Calculated properties

alpha-Al2O3 (space group R-3c), Cr on Al's site, charge 0, spin 3/2, about C3 symmetry, nucleus: Al with 6 O at 1.85 to 1.99 Å, 2.64 Å from the atom with the most spin | r2SCAN on HSE06 geometries (remark: the isotropic part lacks core polarization) | isotropic ²⁷Al hyperfine coupling a 0.54 MHz | axial ²⁷Al hyperfine coupling b (A∥ = a + 2b) 0.94 MHz
alpha-quartz silica (space group P3221), C(Si)–Al(Si), charge 0, spin 1/2, about C1 symmetry, nucleus: Al with 4 O at 1.70 to 1.84 Å, part of the defect, 3.62 Å from the atom with the most spin | HSE06 (remark: the isotropic part lacks core polarization) | isotropic ²⁷Al hyperfine coupling a -0.22 MHz | axial ²⁷Al hyperfine coupling b (A∥ = a + 2b) 0.44 MHz
aluminum nitride, point defect Ge(N), charge 0, spin 1/2, about C1 symmetry, nucleus: Al with 3 N at 1.88 to 1.89 Å and 1 Ge at 2.26 Å, 2.26 Å from the atom with the most spin | HSE06 (remark: the isotropic part lacks core polarization) | isotropic ²⁷Al hyperfine coupling a -14.5 MHz | axial ²⁷Al hyperfine coupling b (A∥ = a + 2b) 0.59 MHz
IGZO (space group P2/m), F(i)–Al(Ga), Ga and Zn ordered in rows, charge +2, spin 3/2, about C1 symmetry, nucleus: Al with 5 O at 1.82 to 1.96 Å and 1 F at 1.84 Å, part of the defect, 1.96 Å from the atom with the most spin | r2SCAN on HSE06 geometries (remark: the isotropic part lacks core polarization) | isotropic ²⁷Al hyperfine coupling a -9.45 MHz | axial ²⁷Al hyperfine coupling b (A∥ = a + 2b) 0.49 MHz
4H-silicon carbide, H(i)–Al(Si), 4H polytype, charge -1, spin 1/2, on the quasi-cubic site of Si, about Cs symmetry, nucleus: Al with 4 C at 1.97 to 1.99 Å, part of the defect, 2.38 Å from the atom with the most spin | HSE06 (remark: this charge is never the stable one; the isotropic part lacks core polarization) | isotropic ²⁷Al hyperfine coupling a 26.9 MHz | axial ²⁷Al hyperfine coupling b (A∥ = a + 2b) 1.90 MHz